C-type La2O3, N interstitial / DFT (r2SCAN) (remark: the spin is unsure; a lower state may be missing) / N local moment for q = 0 (PAW sphere): 0.43 μ_B